Simulation summary

| Crystal | System | Theory | Remark | Electron Schottky barrier height with polarization pointing away from the interface [eV] | Electron injection barrier at the electrode to which the polarization points [eV] | Hole Schottky barrier height with polarization pointing away from the interface [eV] | Hole barrier Φh at the interface with positive bound polarization charge [eV] |
|---|---|---|---|---|---|---|---|
| shorted FeCAP made of (111)-oriented Pca21 ZrO2 and Ru(0001) electrodes | 6 cation planes thick, hcp Ru strained to fit the film, abrupt single-domain model, polarization counted from cubic fluorite, with 1/2 O removed and 1/2 F added for each outermost cation at its top interface, polarized away from the top interface | PBEsol on r2SCAN+rVV10 geometries | the same calculation in HSE06 missed its lab check | 1.17 | 1.59 | 2.64 | 2.22 |
| wurtzite Al0.67Sc0.33N(0001) film sandwiched between two Mo(110) electrodes under short-circuit boundary conditions | 8 cation planes thick, ordered alloy with zigzag chains of the rarer cation, bcc Mo strained to fit the film, single domain, with Mg in place of all the outermost cations at its top interface, polarized away from the top interface | HSE06 band edges on the r2SCAN+rVV10 line-up | this method missed its lab check | 2.01 | 1.66 | 2.09 | 2.45 |
| FE PbZr0.5Ti0.5O3 (tetragonal, P4mm, (001) orientation) between the Rh-terminated faces of two RhAl(001) electrodes shorted together | 17 cation planes thick, ending in (Zr,Ti)O2, ordered alloy, CsCl-type RhAl strained to fit the film, abrupt single-domain model | PBEsol on r2SCAN+rVV10 geometries | the same calculation in HSE06 missed its lab check; the electrode is strained by up to 5.2%; carriers spilled into the film in r2SCAN+rVV10, so barriers and fields reflect a pinned band edge, not the interface | 1.14 | -0.18 | 1.28 | 2.60 |
| shorted capacitor of wurtzite Al0.67Sc0.33N (0001) on Mo(110) and under Ti-ended TiN(111) | 8 cation planes thick, ordered alloy with zigzag chains of the rarer cation, bcc Mo and rock-salt TiN strained to fit the film, abrupt single-domain model, polarized toward the top interface | PBEsol on r2SCAN+rVV10 geometries | the same calculation in HSE06 missed its lab check; the top electrode is strained by up to 5.6% | 0.88 | 1.50 | 2.03 | 1.41 |